- gaseous GeCl3(OMe): PBE0-D3(BJ) min. d(Ge-Cl) (central atom–ligand) 2.105 angstrom, longest Ge-Cl bond length, centre to ligand 2.124 angstrom, Ge-O bond distance, center to ligand 1.738 angstrom, IAO atomic charge at the Ge center 1.20 e, Bader charge of the central Ge atom 2.12 e
- gaseous GeCl3(OCH2CF3)⁻, doublet, anion of: trichloro(2,2,2-trifluoroethoxy)germane: ωB97X-D3(BJ) shortest Ge–Cl bond length (central atom to ligand) 2.234 angstrom, maximum centre-to-ligand Ge–Cl distance 2.376 angstrom, r(Ge-O) 1.810 angstrom, smallest angle subtended at germanium by two bonded chlorine atoms 101 deg, largest angle subtended at Ge by two Cl atoms 151 deg, smallest ∠(Cl–Ge–O) 94 deg